We ran RPBE//rev-vdW-DF2 on atomic Cl adsorbed on Si-terminated PtSi(011) (axes b < a < c) (lateral cell area: 1.58 nm²) (remark: not checked against measurements; the surface itself rearranges) and found that its mean formation energy per adsorbate (10.1 per nm², against Cl2(g)) is -1.30 eV. We ran RPBE//rev-vdW-DF2 on a layer of F(ads) on Si-terminated hex-MoSi2(10-11) (lateral cell area: 1.07 nm²) (remark: not checked against measurements; the surface itself rearranges; lies above a mixture of thinner and denser layers in rev-vdW-DF2) and found that its mean formation energy per adsorbate (5.6 per nm², against F2(g)) is -3.68 eV. When NH* on Mo(321) (lateral cell area: 1.11 nm²) is calculated with r2SCAN+rVV10//rev-vdW-DF2 (remark: the surface itself rearranges; a forced packing, past saturation), the mean formation energy per adsorbate (21.6 per nm², against NH3(g) and H2(g)) is 0.05 eV. We ran r2SCAN+rVV10//rev-vdW-DF2 on an adlayer of atomic N on N-terminated ε-TaN(10-11) (lateral cell area: 1.12 nm²) (remark: not checked against measurements; the surface itself rearranges; a forced packing, past saturation) and found that its mean formation energy per adsorbate (11.6 per nm², against N2(g)) is 0.40 eV. We ran r2SCAN+rVV10//rev-vdW-DF2 on acac adlayer/IrAl(110) (Al/Ir termination) (1.79 nm² cell, acac: acetylacetonate) (remark: not checked against measurements) and found that its mean formation energy per adsorbate (0.6 per nm², against CH4(g), H2O(g) and H2(g)) is 4.32 eV, its mean formation energy per adsorbate (1.1 per nm², against CH4(g), H2O(g) and H2(g)) is 4.26 eV, its mean formation energy per adsorbate (1.7 per nm², against CH4(g), H2O(g) and H2(g)) is 4.43 eV, its mean formation energy per adsorbate (2.2 per nm², against CH4(g), H2O(g) and H2(g)) is 4.53 eV, its mean formation energy per adsorbate (2.8 per nm², against CH4(g), H2O(g) and H2(g)) is 4.59 eV and its mean formation energy per adsorbate (3.4 per nm², against CH4(g), H2O(g) and H2(g)) is 4.96 eV. We ran optB88-vdW//rev-vdW-DF2 on O adatom overlayer on Hf/N-terminated HfN(100) (lateral cell area: 1.03 nm²) (remark: not checked against measurements; the program warned about an electronic state) and found that its mean formation energy per adsorbate (1.0 per nm², against O2(g)) is -3.72 eV. When Cl adatom overlayer on Al/Rh-terminated RhAl(110) (lateral cell area: 1.01 nm²) is calculated with RPBE//rev-vdW-DF2 (remark: not checked against measurements; at best metastable in rev-vdW-DF2), the mean formation energy per adsorbate (10.9 per nm², against Cl2(g)) is -0.96 eV. We ran optB88-vdW//rev-vdW-DF2 on atomic Cl adlayer on Al-terminated Al3Ti(110) (lateral cell area: 1.4 nm²) (remark: not checked against measurements; lies above a mixture of thinner and denser layers in rev-vdW-DF2) and found that its mean formation energy per adsorbate (5.7 per nm², against Cl2(g)) is -2.27 eV. When an adlayer of CH3O on Ni/Si-terminated NiSi(010) (axes b < a < c) (1.16 nm² cell) is calculated with optB88-vdW//rev-vdW-DF2 (remark: not checked against measurements; the surface itself rearranges; at best metastable in rev-vdW-DF2; may be far too high, as forms that rebuild the surface were set aside), the mean formation energy per adsorbate (11.3 per nm², against CH4(g), H2O(g) and H2(g)) is 0.45 eV and the mean formation energy per adsorbate (12.1 per nm², against CH4(g), H2O(g) and H2(g)) is 0.73 eV. When an adlayer of CN on the Si termination of TaSi2(10-12) (lateral cell area: 1.53 nm²) is calculated with optB88-vdW//rev-vdW-DF2 (remark: not checked against measurements; the surface itself rearranges), the mean formation energy per adsorbate (5.2 per nm², against CH4(g), NH3(g) and H2(g)) is 2.02 eV. We ran r2SCAN+rVV10//rev-vdW-DF2 on (CH3)3CN* on W(110) (lateral cell area: 1.14 nm²) (remark: not checked against measurements; the surface itself rearranges; a forced packing, past saturation) and found that its mean formation energy per adsorbate (4.4 per nm², against CH4(g), NH3(g) and H2(g)) is 1.93 eV. When an adlayer of atomic O on Al/Co-terminated CoAl(110) (0.91 nm² cell) is calculated with optB88-vdW//rev-vdW-DF2 (remark: not checked against measurements; the surface itself rearranges; at best metastable in rev-vdW-DF2; the program warned about an electronic state; may be far too high, as forms that rebuild the surface were set aside), the mean formation energy per adsorbate (15.4 per nm², against O2(g)) is -3.35 eV. When an adlayer of SiCl on Si-terminated IrSi(011) (axes b < a < c) (1.57 nm² cell) is calculated with r2SCAN+rVV10//rev-vdW-DF2 (remark: not checked against measurements), the mean formation energy per adsorbate (0.6 per nm², against SiH4(g), HCl(g) and H2(g)) is -1.96 eV, the mean formation energy per adsorbate (2.5 per nm², against SiH4(g), HCl(g) and H2(g)) is -2.29 eV, the mean formation energy per adsorbate (3.8 per nm², against SiH4(g), HCl(g) and H2(g)) is -2.25 eV, the mean formation energy per adsorbate (5.1 per nm², against SiH4(g), HCl(g) and H2(g)) is -2.20 eV, the mean formation energy per adsorbate (5.7 per nm², against SiH4(g), HCl(g) and H2(g)) is -2.11 eV and the mean formation energy per adsorbate (6.4 per nm², against SiH4(g), HCl(g) and H2(g)) is -2.01 eV. When an adlayer of acac on Sc/Si-terminated ScSi(010) (axes c < a < b) (1.16 nm² cell, acac: acetylacetonate) is calculated with rev-vdW-DF2 (remark: not checked against measurements), the mean formation energy per adsorbate (0.9 per nm², against CH4(g), H2O(g) and H2(g)) is 2.17 eV, the mean formation energy per adsorbate (2.6 per nm², against CH4(g), H2O(g) and H2(g)) is 2.05 eV and the mean formation energy per adsorbate (3.4 per nm², against CH4(g), H2O(g) and H2(g)) is 2.21 eV. When NH2(ads) on tetragonal WSi2(112), Si termination (lateral cell area: 1.24 nm²) is calculated with RPBE//rev-vdW-DF2 (remark: not checked against measurements; the surface itself rearranges), the mean formation energy per adsorbate (13.7 per nm², against NH3(g) and H2(g)) is 0.04 eV and the mean formation energy per adsorbate (16.1 per nm², against NH3(g) and H2(g)) is 0.31 eV. We ran rev-vdW-DF2 on C5H5 adsorbed on Ir(111) (lateral cell area: 1.61 nm²) (remark: not checked against measurements) and found that its mean formation energy per adsorbate (4.3 per nm², against CH4(g) and H2(g)) is 5.05 eV. When a layer of adsorbed CH on Si-terminated C49 TiSi2(021) (lattice parameters a < c < b) (lateral cell area: 1.36 nm²) is calculated with RPBE//rev-vdW-DF2 (remark: not checked against measurements; the surface itself rearranges), the mean formation energy per adsorbate (9.6 per nm², against CH4(g) and H2(g)) is 1.80 eV, the mean formation energy per adsorbate (11.1 per nm², against CH4(g) and H2(g)) is 1.88 eV and the mean formation energy per adsorbate (11.8 per nm², against CH4(g) and H2(g)) is 1.98 eV. When the CH3O adlayer on the Si-terminated ZrSi2(021) surface (c < a < b) (lateral cell area: 0.92 nm²) is calculated with rev-vdW-DF2 (remark: not checked against measurements; the surface itself rearranges; lies above a mixture of thinner and denser layers in rev-vdW-DF2), the mean formation energy per adsorbate (4.4 per nm², against CH4(g), H2O(g) and H2(g)) is -0.21 eV. When adsorbed CH on the Co/Si-terminated (100) surface of CoSi (lateral cell area: 1.17 nm²) is calculated with rev-vdW-DF2 (remark: not checked against measurements), the mean formation energy per adsorbate (0.9 per nm², against CH4(g) and H2(g)) is 1.26 eV, the mean formation energy per adsorbate (3.4 per nm², against CH4(g) and H2(g)) is 1.28 eV, the mean formation energy per adsorbate (5.1 per nm², against CH4(g) and H2(g)) is 1.32 eV, the mean formation energy per adsorbate (6.8 per nm², against CH4(g) and H2(g)) is 1.61 eV and the mean formation energy per adsorbate (10.2 per nm², against CH4(g) and H2(g)) is 1.87 eV. When Al(CH3)* on Co(0001) (lateral cell area: 0.85 nm²) is calculated with RPBE//rev-vdW-DF2 (remark: not checked against measurements), the mean formation energy per adsorbate (1.2 per nm², against Al(s), CH4(g) and H2(g)) is -0.26 eV, the mean formation energy per adsorbate (3.5 per nm², against Al(s), CH4(g) and H2(g)) is -0.26 eV, the mean formation energy per adsorbate (4.7 per nm², against Al(s), CH4(g) and H2(g)) is -0.25 eV, the mean formation energy per adsorbate (5.9 per nm², against Al(s), CH4(g) and H2(g)) is -0.21 eV, the mean formation energy per adsorbate (7.1 per nm², against Al(s), CH4(g) and H2(g)) is -0.16 eV and the mean formation energy per adsorbate (8.2 per nm², against Al(s), CH4(g) and H2(g)) is -0.04 eV. We ran r2SCAN+rVV10//rev-vdW-DF2 on a layer of adsorbed C5H7O2 on a Ru(0001) slab (1.59 nm² cell, acac: acetylacetonate) (remark: not checked against measurements) and found that its mean formation energy per adsorbate (4.4 per nm², against CH4(g), H2O(g) and H2(g)) is 4.96 eV. We ran optB88-vdW//rev-vdW-DF2 on an adlayer of (CH3)3CN on Si-terminated NbSi2(10-12) (1.53 nm² cell) (remark: not checked against measurements) and found that its mean formation energy per adsorbate (0.7 per nm², against CH4(g), NH3(g) and H2(g)) is 1.41 eV, its mean formation energy per adsorbate (1.3 per nm², against CH4(g), NH3(g) and H2(g)) is 1.42 eV, its mean formation energy per adsorbate (2.0 per nm², against CH4(g), NH3(g) and H2(g)) is 1.45 eV, its mean formation energy per adsorbate (2.6 per nm², against CH4(g), NH3(g) and H2(g)) is 1.55 eV, its mean formation energy per adsorbate (3.3 per nm², against CH4(g), NH3(g) and H2(g)) is 1.76 eV and its mean formation energy per adsorbate (3.9 per nm², against CH4(g), NH3(g) and H2(g)) is 2.02 eV. We ran RPBE//rev-vdW-DF2 on atomic F adsorbed on Ni-terminated δ-Ni2Si(100) (axes b < a < c) (lateral cell area: 1.05 nm²) (remark: not checked against measurements; the surface itself rearranges; at best metastable in rev-vdW-DF2; may be far too high, as forms that rebuild the surface were set aside) and found that its mean formation energy per adsorbate (13.4 per nm², against F2(g)) is -2.85 eV. When atomic N adlayer on Al-terminated θ-CuAl2(001) (lateral cell area: 1.46 nm²) is calculated with optB88-vdW//rev-vdW-DF2 (remark: not checked against measurements; the surface itself rearranges; lies above a mixture of thinner and denser layers in rev-vdW-DF2), the mean formation energy per adsorbate (2.7 per nm², against N2(g)) is -1.81 eV, the mean formation energy per adsorbate (5.5 per nm², against N2(g)) is -1.85 eV, the mean formation energy per adsorbate (8.2 per nm², against N2(g)) is -1.92 eV, the mean formation energy per adsorbate (11.6 per nm², against N2(g)) is -1.81 eV, the mean formation energy per adsorbate (12.3 per nm², against N2(g)) is -1.72 eV and the mean formation energy per adsorbate (13.0 per nm², against N2(g)) is -1.69 eV. When an adlayer of atomic Br on Al/Sc-terminated Al3Sc(111) (1.16 nm² cell) is calculated with optB88-vdW//rev-vdW-DF2 (remark: not checked against measurements), the mean formation energy per adsorbate (0.9 per nm², against Br2(g)) is -2.34 eV, the mean formation energy per adsorbate (1.7 per nm², against Br2(g)) is -2.35 eV, the mean formation energy per adsorbate (3.4 per nm², against Br2(g)) is -2.30 eV, the mean formation energy per adsorbate (4.3 per nm², against Br2(g)) is -2.26 eV, the mean formation energy per adsorbate (5.2 per nm², against Br2(g)) is -2.24 eV and the mean formation energy per adsorbate (6.0 per nm², against Br2(g)) is -2.19 eV. We ran RPBE//rev-vdW-DF2 on an adlayer of SiH3 on the Si termination of NiSi2(111) (lateral cell area: 1.15 nm²) (remark: not checked against measurements) and found that its mean formation energy per adsorbate (0.9 per nm², against SiH4(g) and H2(g)) is -0.29 eV, its mean formation energy per adsorbate (2.6 per nm², against SiH4(g) and H2(g)) is -0.20 eV, its mean formation energy per adsorbate (4.3 per nm², against SiH4(g) and H2(g)) is -0.14 eV, its mean formation energy per adsorbate (5.2 per nm², against SiH4(g) and H2(g)) is -0.04 eV, its mean formation energy per adsorbate (6.1 per nm², against SiH4(g) and H2(g)) is 0.06 eV and its mean formation energy per adsorbate (6.9 per nm², against SiH4(g) and H2(g)) is 0.20 eV. When adsorbed CH3CH(CH2)CH3 on the Al/Ni-terminated (110) surface of NiAl (lateral cell area: 0.94 nm²) is calculated with optB88-vdW//rev-vdW-DF2 (remark: not checked against measurements), the mean formation energy per adsorbate (1.1 per nm², against CH4(g) and H2(g)) is 2.52 eV, the mean formation energy per adsorbate (2.1 per nm², against CH4(g) and H2(g)) is 2.43 eV, the mean formation energy per adsorbate (3.2 per nm², against CH4(g) and H2(g)) is 2.43 eV, the mean formation energy per adsorbate (4.3 per nm², against CH4(g) and H2(g)) is 2.41 eV and the mean formation energy per adsorbate (5.3 per nm², against CH4(g) and H2(g)) is 2.76 eV. We ran rev-vdW-DF2 on an adlayer of atomic H on N/Ti-terminated TiN(100) (1.07 nm² cell) (remark: not checked against measurements) and found that its mean formation energy per adsorbate (0.9 per nm², against H2(g)) is 0.25 eV, its mean formation energy per adsorbate (3.7 per nm², against H2(g)) is 0.31 eV, its mean formation energy per adsorbate (5.6 per nm², against H2(g)) is 0.33 eV, its mean formation energy per adsorbate (9.3 per nm², against H2(g)) is 0.36 eV and its mean formation energy per adsorbate (11.2 per nm², against H2(g)) is 0.39 eV. When the CN(ads) layer on Mo2N(001) (β phase, Mo/N-term.) (lateral cell area: 1.08 nm²) is calculated with rev-vdW-DF2 (remark: not checked against measurements), the mean formation energy per adsorbate (0.9 per nm², against CH4(g), NH3(g) and H2(g)) is 1.07 eV, the mean formation energy per adsorbate (1.9 per nm², against CH4(g), NH3(g) and H2(g)) is 1.13 eV, the mean formation energy per adsorbate (3.7 per nm², against CH4(g), NH3(g) and H2(g)) is 1.21 eV, the mean formation energy per adsorbate (5.6 per nm², against CH4(g), NH3(g) and H2(g)) is 1.46 eV, the mean formation energy per adsorbate (7.4 per nm², against CH4(g), NH3(g) and H2(g)) is 1.82 eV and the mean formation energy per adsorbate (8.3 per nm², against CH4(g), NH3(g) and H2(g)) is 1.99 eV. When atomic Br adlayer on Si-terminated Mo3Si(110) (lateral cell area: 1.35 nm²) is calculated with r2SCAN+rVV10//rev-vdW-DF2 (remark: not checked against measurements; the surface itself rearranges; at best metastable in rev-vdW-DF2), the mean formation energy per adsorbate (11.1 per nm², against Br2(g)) is -1.14 eV. When an adlayer of C2H5 on the Al termination of Al3Ta(110) (lateral cell area: 1.4 nm²) is calculated with optB88-vdW//rev-vdW-DF2 (remark: not checked against measurements), the mean formation energy per adsorbate (6.5 per nm², against CH4(g) and H2(g)) is 1.18 eV and the mean formation energy per adsorbate (7.2 per nm², against CH4(g) and H2(g)) is 1.36 eV. When a layer of P adatoms on Si-terminated RhSi (011) (MnP-type, axes b < a < c) (lateral cell area: 1.58 nm²) is calculated with RPBE//rev-vdW-DF2 (remark: not checked against measurements; at best metastable in rev-vdW-DF2), the mean formation energy per adsorbate (16.4 per nm², against PH3(g) and H2(g)) is -0.02 eV.